BaEuF₄ in R-3m by the free ion's multiplets -> effective magnetic moment of the free f ion at 300 K 7.9 μ_B
UAs₂ in P4/nmm by the free ion's multiplets -> effective magnetic moment of the free f ion at 300 K 3.7 μ_B
Sm₂O₃ in Cmc2₁ by the free ion's multiplets -> effective magnetic moment of the free f ion at 300 K 1.6 μ_B
EuAlSiH in P3m1 by the free ion's multiplets -> effective magnetic moment of the free f ion at 300 K 7.9 μ_B